First-principles data

compound & space group & functional & result \\
\hline
Cs2CaThTe4 & P2/m & r2SCAN+rVV10 & electron band mass 0.67 m_e \\
Ti$_{3}$AgC & Cmcm & DFT (r2SCAN) & main component V$_{zz}$ of the EFG tensor at Ag 5.85 ×10²¹ V/m²; EFG asymmetry (Ag) 0.07; main component V$_{zz}$ of the EFG tensor at C 0.33 ×10²¹ V/m²; EFG asymmetry (C) 0.30 \\
MnRh$_{4}$Zn$_{3}$ & Pmmm & DFT (r2SCAN) & ħω_p (intraband, unscreened) 4.93 eV; lowest unscreened intraband plasma energy over electric-field directions 4.06 eV; energy of the lowest plasmon mode 18.76 eV; quasi-static Q$_{LSPR}$ (−ε$_{1}$/ε$_{2}$) at 633 nm 0.10; percentage of solar radiation absorbed by an opaque slab 37 %; daylight transmittance of a 10 nm film 26 % \\
PbInPuBr$_{6}$ & P$\bar{3}$1c & r2SCAN+U & magnetisation μ$_{0M}$ 0.17 T \\
Ba$_{4}$PtSn & C2/c & DFT (r2SCAN) & formation enthalpy -0.64 eV atom⁻¹ \\
BaCaAsI & R3m & r2SCAN+rVV10 & hull distance 25 meV atom⁻¹; E$_{coh}$ per atom 3.92 eV atom⁻¹; crystal density 4.42 g/cm^3; formation enthalpy with spin-orbit coupling -1.673 eV atom⁻¹ \\
YMgCo & Cmcm & DFT (r2SCAN) & stiffness coefficient c$_{44}$ 30.7 GPa; stiffness coefficient c$_{55}$ 46.1 GPa; stiffness coefficient c$_{66}$ 35.6 GPa \\
AgMnHF$_{6}$ & P1 & hybrid DFT (HSE06) & maximum absolute local magnetic moment on Mn (atomic-sphere integration) 3.19 Bohr magnetons; maximum absolute local magnetic moment on Ag (atomic-sphere integration) 0.62 Bohr magnetons \\
Y$_{2}$TaIr$_{3}$ & P6$_{3}$/mmc & DFT (r2SCAN) & plasma frequency 3.40 eV; RMS Fermi velocity 3.57 ×10⁵ m/s; ρ$_{0}$ × λ 16.2 ×10⁻¹⁶ Ω m²; minimum unscreened plasma frequency 3.34 eV; maximum Drude plasma frequency 3.50 eV; ρλ product along the best axis 16.1 ×10⁻¹⁶ Ω m² \\
Mg2BiH & Pnma & DFT (r2SCAN) & effective hole mass parallel to a 0.15 m_e; hole effective mass along the c axis 0.49 m_e; b-axis hole mass m$_{h}$,b 0.70 m_e \\
YFe$_{6}$Sn$_{6}$ & Immm & DFT (r2SCAN) & modulus of elasticity in shear 65.1 GPa; Young's modulus E 161 GPa; Poisson ratio 0.24; crystal density 8.29 g/cm^3; K 103 GPa; A^U 0.27 \\
RhZnAl$_{4}$ & I4$_{1}$/amd & DFT (r2SCAN) & main component V$_{zz}$ of the EFG tensor at Rh -0.42 ×10²¹ V/m²; EFG asymmetry (Rh) 0.00; main component V$_{zz}$ of the EFG tensor at Zn 0.60 ×10²¹ V/m²; EFG asymmetry (Zn) 0.00; Zn NQCC (absolute value) 1.76 MHz; highest nuclear quadrupole resonance frequency of zinc 0.527 MHz \\